Calculations on Fe2 O7 Rb2 Sb2 in P-3m1, trigonal with r2SCAN yield a largest spin moment on one atom of 3.950 μB.
Calculations on ScBiFe2O6 in R3 with HSE06 (remark: not the ground state) yield a largest spin moment on one atom of 3.977 μB.